Calculated properties

interstitial O atom in the vicinity of the a-Al2O3/a-SiO2 interface, 3.4 Å into the amorphous Al2O3 from interface 1, bonded to 1 O + 1 Si at charge +1, bonded to 2 Si at charge -2 by TASK (remark: one site in one model; one charge is only metastable; includes a wider rearrangement of the stack; the defect moves or rebonds away from this site; not converged with the cell's size; an unsure charge correction; its depth differs with its charge; the same calculation in HSE06 missed its lab check) -> Fermi level above the amorphous Al2O3 VBM at which charge states -1 and -2 have equal formation energy -1.51 eV